| formula | space group | method | result |
|---|---|---|---|
| RbLaSiTe4 | P21/m | r2SCAN+rVV10 | Rb 4p PDOS per atom integrated over occupied states 6.0; barycentre of the filled part of the Rb 4p band referenced to the valence band edge E$_{v}$ -11.35 eV; La 5d PDOS per atom integrated over occupied states 1.8; La 4f PDOS per atom integrated over occupied states 0.2; barycentre of the filled part of the La 4f band referenced to the valence band edge E$_{v}$ -1.24 eV; Si 3p PDOS per atom integrated over occupied states 2.5 |
| C32H36AsClNO4Rh | P1 | r2SCAN+rVV10 shifted to the HSE06 gap | RI at 589 nm (42° from the c axis) 1.73; refractive index n at 34° from [100] (λ = 589 nm) 1.82; refractive index at 589 nm for light polarized at 45° to b 1.84 |
| Hf3Ir5B2 | P4/mbm | r2SCAN meta-GGA | plasma frequency 4.92 eV; Fermi-surface rms average of v$_{F}$ 7.61 ×10⁵ m/s; resistivity–mean free path product (ρλ) 16.1 ×10⁻¹⁶ Ω m²; ħω_p,min 0.88 eV; ħω_p (max) 8.42 eV; ρ × λ (best axis) 5.56 ×10⁻¹⁶ Ω m² |
| L12 InPt$_{3}$ | Pm-3m | r2SCAN meta-GGA | V$_{zz}$(In) 0.00 ×10²¹ V/m² |